Relaxed structures from a DFT study of Rh on Si's site at the 90° Shockley partial in Si (Fd-3m)

They can include metastable forms and reference structures, such as a clean host or a free molecule. Learned potentials proposed many of the starting structures, and made any amorphous part.

The defect in the dipole's cell (RhSi575, net moment 1 μB), relaxed in r2SCAN:
576
Lattice="18.8433 -18.9121 -0.0004 21.0148 18.9121 -0.0003 0 0 15.3992" pbc="T T T"
Si 16.461 -12.984 0.043
Si 23.084 -12.989 0.048
Si 18.675 -12.198 0.039
Si 25.257 -12.153 0.043
Si 11.934 -9.843 0.029
Si 18.642 -9.837 0.001
Si 14.173 -9.043 -0.001
Si 9.705 -5.787 0.047
Si 30.74 3.39 0.041
Si 30.726 5.803 0.033
Si 32.956 6.671 0.041
Si 26.263 9.035 0.01
Si 21.787 9.848 0.002
Si 28.495 9.856 0.031
Si 15.162 12.179 0.037
Si 21.752 12.209 0.038
Si 17.339 13.002 0.037
Si 23.968 12.995 0.049
Si 21.006 -16.151 0.098
Si 16.561 -15.344 0.079
Si 7.474 -6.656 0.05
Si 9.695 -3.37 0.069
Si 31.827 -2.913 0.081
Si 5.064 -2.749 0.107
Si 35.366 2.766 0.085
Si 8.648 2.897 0.131
Si 4.339 3.569 0.102
Si 17.237 15.353 0.088
Si 23.867 15.356 0.089
Si 19.415 16.162 0.091
Si 37.953 -0.391 0.165
Si 2.474 0.402 0.186
Si 35.703 0.409 0.206
Si 4.733 -0.393 0.258
Si 31.5 -0.62 0.359
Si 9.088 0.618 0.534
Si 29.324 -0.501 1.273
Si 11.36 0.629 1.428
Si 15.755 -0.393 1.698
Si 13.152 -3.471 1.828
Si 19.918 -3.536 1.844
Si 26.453 -3.541 1.835
Si 15.454 -2.738 1.826
Si 22.16 -2.733 1.846
Si 22.51 -0.393 1.81
Si 18.021 0.396 1.766
Si 24.825 0.374 1.813
Si 18.295 2.746 1.824
Si 25.014 2.726 1.849
Si 11.777 2.911 1.789
Si 20.534 3.547 1.84
Si 13.992 3.599 1.809
Si 14.053 5.939 1.849
Si 15.299 -9.833 1.928
Si 21.952 -9.837 1.924
Si 28.519 -9.794 1.875
Si 17.53 -9.05 1.92
Si 24.149 -9.025 1.917
Si 30.725 -6.764 1.876
Si 17.566 -6.686 1.882
Si 24.176 -6.676 1.882
Si 13.086 -5.852 1.881
Si 19.8 -5.895 1.878
Si 26.381 -5.891 1.862
Si 28.642 -2.751 1.892
Si 27.322 3.393 1.869
Si 27.367 5.806 1.903
Si 20.637 5.906 1.874
Si 16.259 6.708 1.871
Si 22.872 6.692 1.885
Si 9.686 6.801 1.867
Si 16.278 9.053 1.91
Si 22.901 9.057 1.92
Si 11.897 9.826 1.874
Si 25.135 9.837 1.932
Si 18.476 9.855 1.918
Si 17.692 -16.14 2.016
Si 19.891 -15.348 2.016
Si 13.098 -13.009 1.971
Si 19.788 -12.991 1.971
Si 15.324 -12.203 1.962
Si 21.986 -12.194 1.967
Si 10.816 -9.025 1.955
Si 10.828 -6.619 1.959
Si 32.905 -5.963 1.968
Si 6.317 -5.888 1.981
Si 32.836 -3.629 2.041
Si 6.243 -3.515 2.019
Si 34.977 -2.758 2.02
Si 8.464 -2.649 2.03
Si 31.968 2.677 1.995
Si 5.438 2.768 2.038
Si 34.187 3.532 1.995
Si 7.567 3.661 2.044
Si 7.508 5.993 1.973
Si 29.604 6.625 1.952
Si 29.612 9.031 1.954
Si 18.436 12.21 1.959
Si 25.107 12.211 1.967
Si 20.635 13.003 1.968
Si 20.528 15.36 2.011
Si 22.727 16.151 2.021
Si 1.401 -0.4 2.105
Si 39.005 0.41 2.097
Si 34.65 -0.407 2.155
Si 5.802 0.421 2.208
Si 32.39 0.343 2.267
Si 8.084 -0.311 2.394
Si 12.379 -0.302 3.422
Rh 28.455 0.072 3.366
Si 14.675 0.408 3.597
Si 12.027 -2.644 3.744
Si 19.102 -0.399 3.694
Si 26.047 -0.389 3.718
Si 21.364 0.403 3.702
Si 28.478 2.42 3.74
Si 15.002 2.752 3.724
Si 10.774 3.76 3.74
Si 25.223 -9.825 3.846
Si 14.171 -9.045 3.849
Si 20.856 -9.046 3.844
Si 27.418 -9.048 3.801
Si 14.2 -6.664 3.81
Si 20.891 -6.686 3.807
Si 27.413 -6.727 3.789
Si 29.624 -6.038 3.793
Si 16.455 -5.899 3.801
Si 23.107 -5.88 3.804
Si 29.621 -3.729 3.782
Si 16.558 -3.536 3.757
Si 23.228 -3.523 3.774
Si 18.821 -2.749 3.759
Si 25.45 -2.707 3.762
Si 21.626 2.755 3.759
Si 17.226 3.541 3.75
Si 23.892 3.534 3.766
Si 17.326 5.898 3.79
Si 23.982 5.897 3.803
Si 10.78 6.065 3.78
Si 12.997 6.746 3.777
Si 19.542 6.699 3.801
Si 26.24 6.653 3.811
Si 26.262 9.04 3.85
Si 12.997 9.068 3.797
Si 19.571 9.058 3.838
Si 15.194 9.844 3.838
Si 21.787 9.848 3.848
Si 21.005 -16.153 3.948
Si 16.549 -15.349 3.932
Si 16.455 -12.988 3.893
Si 23.082 -12.993 3.897
Si 18.671 -12.201 3.89
Si 25.255 -12.159 3.892
Si 11.932 -9.847 3.878
Si 18.64 -9.84 3.85
Si 7.475 -6.658 3.899
Si 9.706 -5.788 3.896
Si 9.696 -3.371 3.918
Si 31.702 -2.778 3.927
Si 35.349 2.761 3.939
Si 30.72 3.381 3.887
Si 30.724 5.796 3.881
Si 32.952 6.666 3.89
Si 28.497 9.853 3.879
Si 15.158 12.179 3.882
Si 21.752 12.209 3.886
Si 17.334 13.005 3.887
Si 23.968 12.994 3.895
Si 17.231 15.358 3.935
Si 23.868 15.355 3.938
Si 19.409 16.163 3.942
Si 5.064 -2.749 3.956
Si 37.928 -0.393 4.03
Si 2.474 0.401 4.037
Si 8.649 2.897 3.981
Si 4.339 3.567 3.952
Si 31.011 -0.491 4.054
Si 4.734 -0.393 4.108
Si 35.664 0.403 4.081
Si 9.092 0.619 4.385
Si 11.364 0.63 5.277
Si 28.644 -0.643 5.466
Si 15.753 -0.392 5.547
Si 24.714 0.379 5.539
Si 22.441 -0.39 5.617
Si 18.019 0.396 5.611
Si 11.779 2.912 5.638
Si 27.314 3.411 5.621
Si 28.517 -9.796 5.723
Si 30.727 -6.783 5.719
Si 17.56 -6.691 5.73
Si 24.151 -6.708 5.734
Si 26.355 -5.953 5.72
Si 13.086 -5.852 5.73
Si 19.793 -5.9 5.726
Si 26.4 -3.621 5.69
Si 13.152 -3.471 5.677
Si 19.905 -3.541 5.689
Si 28.624 -2.962 5.73
Si 15.453 -2.738 5.675
Si 22.141 -2.736 5.684
Si 18.293 2.745 5.671
Si 24.998 2.726 5.681
Si 20.531 3.547 5.683
Si 13.993 3.599 5.657
Si 27.357 5.814 5.715
Si 14.054 5.939 5.697
Si 20.636 5.907 5.72
Si 16.26 6.707 5.718
Si 22.871 6.694 5.729
Si 9.685 6.799 5.716
Si 11.9 9.813 5.722
Si 13.084 -13.02 5.822
Si 19.783 -12.997 5.82
Si 15.312 -12.212 5.812
Si 21.98 -12.204 5.816
Si 21.941 -9.851 5.774
Si 15.292 -9.84 5.778
Si 17.525 -9.055 5.77
Si 10.815 -9.027 5.804
Si 24.137 -9.049 5.768
Si 10.828 -6.621 5.809
Si 6.318 -5.888 5.829
Si 32.889 -5.938 5.791
Si 32.807 -3.591 5.833
Si 31.93 2.669 5.841
Si 7.507 5.991 5.823
Si 29.6 6.62 5.796
Si 29.611 9.028 5.803
Si 16.278 9.052 5.755
Si 22.901 9.058 5.767
Si 25.134 9.838 5.776
Si 18.475 9.855 5.766
Si 18.435 12.21 5.805
Si 25.108 12.212 5.813
Si 20.635 13.001 5.815
Si 17.689 -16.144 5.863
Si 19.887 -15.352 5.864
Si 6.244 -3.515 5.868
Si 34.955 -2.75 5.855
Si 8.466 -2.649 5.879
Si 39.004 0.408 5.943
Si 5.438 2.767 5.887
Si 34.163 3.518 5.852
Si 7.568 3.659 5.894
Si 20.527 15.358 5.857
Si 22.726 16.149 5.869
Si 1.401 -0.403 5.954
Si 34.473 -0.421 5.959
Si 32.104 0.293 6.035
Si 5.805 0.42 6.056
Si 8.086 -0.311 6.243
Si 12.38 -0.302 7.273
Si 27.897 0.348 7.445
Si 14.676 0.41 7.448
Si 19.094 -0.398 7.544
Si 25.647 -0.406 7.519
Si 21.353 0.407 7.547
Si 27.419 -6.744 7.647
Si 29.64 -6.079 7.648
Si 16.555 -3.536 7.607
Si 23.186 -3.541 7.62
Si 25.403 -2.757 7.608
Si 18.818 -2.749 7.609
Si 12.027 -2.644 7.594
Si 28.373 2.677 7.608
Si 15.001 2.755 7.576
Si 21.619 2.758 7.605
Si 17.226 3.54 7.599
Si 23.883 3.54 7.603
Si 10.776 3.759 7.589
Si 17.326 5.897 7.637
Si 23.978 5.902 7.648
Si 10.78 6.065 7.629
Si 12.999 6.743 7.628
Si 19.542 6.698 7.649
Si 26.237 6.654 7.645
Si 12.999 9.064 7.649
Si 16.45 -12.993 7.742
Si 23.081 -12.996 7.747
Si 18.666 -12.207 7.738
Si 25.254 -12.164 7.743
Si 11.929 -9.849 7.729
Si 18.634 -9.846 7.7
Si 25.222 -9.832 7.698
Si 20.848 -9.054 7.694
Si 27.42 -9.061 7.656
Si 14.168 -9.047 7.698
Si 7.475 -6.657 7.748
Si 14.199 -6.666 7.66
Si 20.876 -6.696 7.658
Si 16.453 -5.9 7.65
Si 23.089 -5.896 7.654
Si 9.706 -5.787 7.745
Si 29.655 -3.781 7.659
Si 30.717 3.379 7.75
Si 30.713 5.795 7.738
Si 32.945 6.664 7.743
Si 26.261 9.041 7.692
Si 19.571 9.057 7.685
Si 21.787 9.847 7.696
Si 15.191 9.852 7.677
Si 28.495 9.855 7.727
Si 15.151 12.193 7.71
Si 21.752 12.208 7.733
Si 17.33 13.009 7.731
Si 23.968 12.994 7.743
Si 21.005 -16.155 7.796
Si 16.544 -15.354 7.778
Si 9.696 -3.37 7.768
Si 31.766 -2.874 7.81
Si 5.065 -2.75 7.804
Si 37.884 -0.397 7.843
Si 35.343 2.756 7.781
Si 8.65 2.897 7.831
Si 4.338 3.564 7.801
Si 17.222 15.362 7.773
Si 23.869 15.354 7.784
Si 19.402 16.162 7.781
Si 2.479 0.4 7.881
Si 35.593 0.389 7.869
Si 4.737 -0.394 7.956
Si 31.27 -0.597 8.143
Si 9.094 0.618 8.235
Si 11.366 0.63 9.129
Si 29.052 -0.642 9.163
Si 15.754 -0.392 9.399
Si 26.419 -3.6 9.534
Si 13.152 -3.47 9.527
Si 19.896 -3.542 9.543
Si 28.63 -2.915 9.534
Si 15.454 -2.738 9.526
Si 22.129 -2.738 9.542
Si 22.385 -0.387 9.492
Si 18.018 0.397 9.465
Si 24.627 0.414 9.465
Si 18.292 2.747 9.522
Si 24.966 2.757 9.538
Si 11.779 2.913 9.489
Si 20.53 3.549 9.534
Si 27.264 3.503 9.539
Si 13.994 3.602 9.511
Si 15.294 -9.837 9.628
Si 21.943 -9.849 9.624
Si 28.52 -9.803 9.578
Si 17.525 -9.054 9.62
Si 24.139 -9.044 9.618
Si 30.739 -6.797 9.582
Si 17.557 -6.691 9.582
Si 24.158 -6.701 9.582
Si 13.087 -5.851 9.581
Si 19.789 -5.901 9.578
Si 26.363 -5.936 9.564
Si 14.053 5.942 9.552
Si 20.635 5.908 9.57
Si 27.335 5.876 9.587
Si 16.26 6.708 9.565
Si 22.87 6.696 9.578
Si 9.687 6.794 9.569
Si 16.278 9.054 9.597
Si 22.9 9.059 9.617
Si 11.904 9.802 9.579
Si 25.133 9.839 9.623
Si 18.476 9.854 9.614
Si 18.435 12.209 9.649
Si 17.688 -16.144 9.708
Si 19.887 -15.353 9.711
Si 13.091 -13.013 9.671
Si 19.783 -12.997 9.669
Si 15.318 -12.208 9.662
Si 21.981 -12.203 9.666
Si 10.815 -9.022 9.655
Si 10.828 -6.617 9.659
Si 32.913 -5.978 9.655
Si 6.317 -5.888 9.678
Si 32.856 -3.646 9.715
Si 6.243 -3.515 9.717
Si 34.985 -2.756 9.718
Si 8.465 -2.649 9.729
Si 31.955 2.668 9.701
Si 5.438 2.766 9.737
Si 34.178 3.527 9.699
Si 7.567 3.657 9.744
Si 7.508 5.989 9.674
Si 29.596 6.634 9.652
Si 29.61 9.038 9.655
Si 25.107 12.212 9.661
Si 20.635 13.001 9.661
Si 20.527 15.358 9.699
Si 22.726 16.147 9.713
Si 1.391 -0.405 9.785
Si 38.988 0.404 9.76
Si 34.599 -0.41 9.858
Si 5.804 0.419 9.906
Si 32.316 0.323 9.999
Si 8.086 -0.311 10.093
Si 12.384 -0.301 11.126
Si 28.045 0.326 11.127
Si 25.757 -0.396 11.33
Si 14.682 0.409 11.303
Si 25.423 -2.74 11.448
Si 12.029 -2.643 11.445
Si 19.083 -0.397 11.408
Si 21.334 0.412 11.425
Si 28.403 2.666 11.439
Si 15.004 2.754 11.427
Si 10.775 3.759 11.441
Si 18.639 -9.84 11.55
Si 25.224 -9.828 11.547
Si 27.421 -9.052 11.504
Si 14.171 -9.044 11.549
Si 20.854 -9.048 11.544
Si 14.199 -6.664 11.511
Si 20.884 -6.69 11.507
Si 27.423 -6.733 11.492
Si 29.641 -6.054 11.492
Si 16.453 -5.899 11.502
Si 23.098 -5.887 11.501
Si 29.652 -3.752 11.474
Si 16.554 -3.536 11.459
Si 23.202 -3.53 11.467
Si 18.815 -2.748 11.464
Si 21.61 2.762 11.463
Si 17.228 3.542 11.452
Si 23.87 3.552 11.47
Si 17.327 5.901 11.489
Si 23.972 5.914 11.506
Si 10.78 6.064 11.483
Si 12.997 6.748 11.486
Si 19.545 6.697 11.502
Si 26.223 6.686 11.515
Si 12.998 9.071 11.513
Si 19.571 9.057 11.536
Si 15.2 9.831 11.532
Si 21.788 9.846 11.548
Si 21.003 -16.154 11.644
Si 16.558 -15.345 11.628
Si 16.458 -12.985 11.591
Si 23.081 -12.994 11.597
Si 18.673 -12.2 11.588
Si 25.254 -12.161 11.592
Si 11.931 -9.844 11.579
Si 7.475 -6.653 11.599
Si 9.706 -5.784 11.596
Si 9.697 -3.368 11.619
Si 35.362 2.765 11.633
Si 30.733 3.391 11.595
Si 4.337 3.565 11.65
Si 30.721 5.805 11.586
Si 32.952 6.67 11.592
Si 26.255 9.063 11.551
Si 28.495 9.861 11.579
Si 15.171 12.162 11.569
Si 21.751 12.207 11.584
Si 17.342 13 11.584
Si 23.968 12.99 11.595
Si 17.248 15.352 11.628
Si 23.866 15.352 11.635
Si 19.422 16.16 11.635
Si 31.782 -2.89 11.654
Si 5.062 -2.751 11.654
Si 37.953 -0.393 11.705
Si 2.466 0.399 11.723
Si 35.705 0.41 11.741
Si 8.649 2.897 11.682
Si 4.728 -0.395 11.801
Si 31.337 -0.607 12.002
Si 9.091 0.618 12.085
Si 29.087 -0.608 12.953
Si 11.363 0.629 12.978
Si 15.758 -0.392 13.258
Si 22.439 -0.385 13.334
Si 18.025 0.397 13.332
Si 24.708 0.406 13.292
Si 11.779 2.911 13.34
Si 28.519 -9.793 13.428
Si 30.726 -6.754 13.443
Si 17.563 -6.687 13.431
Si 24.167 -6.69 13.43
Si 19.796 -5.896 13.428
Si 26.372 -5.918 13.41
Si 13.087 -5.85 13.431
Si 26.442 -3.579 13.376
Si 13.153 -3.469 13.379
Si 19.907 -3.537 13.392
Si 28.655 -2.876 13.368
Si 15.455 -2.737 13.379
Si 22.145 -2.732 13.39
Si 18.293 2.747 13.377
Si 24.985 2.753 13.383
Si 20.532 3.547 13.397
Si 27.281 3.494 13.371
Si 13.994 3.599 13.36
Si 14.055 5.938 13.402
Si 20.636 5.907 13.427
Si 27.343 5.87 13.428
Si 16.261 6.707 13.42
Si 22.871 6.693 13.441
Si 9.686 6.801 13.419
Si 11.895 9.833 13.437
Si 13.099 -13.006 13.52
Si 19.788 -12.992 13.519
Si 15.325 -12.202 13.511
Si 21.985 -12.197 13.516
Si 15.299 -9.832 13.478
Si 21.949 -9.842 13.474
Si 10.817 -9.02 13.505
Si 17.53 -9.05 13.47
Si 24.145 -9.035 13.467
Si 10.829 -6.616 13.509
Si 32.923 -5.996 13.5
Si 6.316 -5.887 13.53
Si 32.88 -3.674 13.547
Si 31.973 2.679 13.545
Si 34.192 3.537 13.547
Si 7.508 5.993 13.524
Si 29.601 6.636 13.501
Si 29.612 9.039 13.504
Si 16.28 9.052 13.459
Si 22.9 9.058 13.473
Si 25.133 9.837 13.488
Si 18.478 9.853 13.467
Si 18.439 12.207 13.506
Si 25.106 12.211 13.519
Si 20.638 13.001 13.516
Si 17.697 -16.14 13.561
Si 19.893 -15.348 13.562
Si 6.241 -3.514 13.568
Si 34.999 -2.761 13.56
Si 8.463 -2.648 13.579
Si 1.409 -0.402 13.648
Si 39.018 0.411 13.632
Si 5.436 2.768 13.586
Si 7.566 3.66 13.593
Si 20.531 15.357 13.558
Si 22.729 16.148 13.569
Si 34.666 -0.407 13.686
Si 32.412 0.344 13.805
Si 5.796 0.42 13.754
Si 8.08 -0.311 13.941
Si 28.083 0.345 14.929
Si 12.377 -0.303 14.974
Si 25.804 -0.391 15.197
Si 14.672 0.408 15.151
Si 27.426 -6.712 15.343
Si 16.562 -3.534 15.31
Si 23.216 -3.523 15.317
Si 18.827 -2.747 15.315
Si 25.44 -2.729 15.293
Si 12.026 -2.644 15.294
Si 19.123 -0.398 15.262
Si 21.4 0.4 15.285
Si 28.412 2.674 15.28
Si 15.001 2.752 15.277
Si 21.63 2.754 15.316
Si 17.225 3.542 15.304
Si 23.895 3.528 15.329
Si 10.774 3.759 15.289
Si 17.326 5.899 15.341
Si 10.78 6.065 15.33
Si 12.997 6.747 15.33
Si 25.229 -9.817 15.397
Si 20.857 -9.044 15.394
Si 27.425 -9.036 15.355
Si 14.202 -6.662 15.361
Si 20.891 -6.685 15.357
Si 29.627 -5.983 15.36
Si 16.458 -5.897 15.352
Si 23.105 -5.88 15.35
Si 29.648 -3.653 15.353
Si 23.984 5.894 15.361
Si 26.243 6.643 15.38
Si 19.542 6.699 15.354
Si 12.998 9.07 15.354
Si 19.571 9.058 15.389
Si 15.196 9.843 15.39
